Computed values

Formula  Symmetry  Case  Method  Remark  Result
AuAg3In2  P3m1  Cd substituting for Ag (site 4 of 6), 1 in 24  r2SCAN meta-GGA  -  energy of substitution -0.08 eV
intermetallic ScTiCu4Al2  I41/amd, #141  (110) facet, 6.4 Å film  DFT (PBEsol)  -  mean density of states in a window of roughly ±0.2 eV centred on EF 0.607 states/eV per atom
ScSeS  P-1, #2  (100) facet, 11.2 Å film  DFT-LDA  doubtful: the k-mesh, or the interpolation on it, may be too coarse  conduction band minimum below the vacuum level 4.05 eV
V3C2 (vanadium carbide)  R-3c, #167  (0001) facet, 4.6 Å film  DFT (PBEsol)  -  surface energy 3.59 J/m2
Y2MnPt3Si4 (yttrium manganese platinum silicide)  P-4m2, #115  -  DFT (PBEsol)  -  mean density of states in a window of roughly ±0.4 eV centred on EF 0.540 states/eV per atom
CaCu2O3 (calcium copper oxide)  Pmmn, #59  La_Ca center, 1 in 8  HSE06 hybrid DFT  doubtful: it includes the strain energy of another functional's geometry  energy of substitution -1.73 eV
intermetallic Mg4Pd3In  P4/mmm, #123  -  HSE06 hybrid DFT  -  E_f -0.68 eV atom⁻¹
intermetallic ZrCo2Zn  Fm-3m, #225  Al_Co center, 1 in 16  optPBE-vdW  -  mean density of states in a window of roughly ±0.4 eV centred on EF 0.643 states/eV per atom
Sc6AlN7 (scandium aluminum nitride)  C2/m, #12  neutral V_N center (site 4 of 4), 42-atom cell, from the pure elements  DFT (PBEsol)  -  defect formation energy 2.85 eV
Hf6VSb2 (hafnium vanadium antimonide)  P31m, #157  neutral v_Sb center, 27-atom cell  r2SCAN meta-GGA  -  mean density of states in a window of roughly ±0.4 eV centred on EF 0.791 states/eV per atom
intermetallic Mg3IrZn8  P3m1, #156  neutral V_Zn center (site 3 of 4), 36-atom cell, from the pure elements  optPBE-vdW  doubtful: it includes the strain energy of another functional's geometry  defect formation energy -0.16 eV
Zr3Al2O (zirconium aluminum oxide)  P4132, #213  -  DFT (PBEsol)  -  bulk modulus B 145 GPa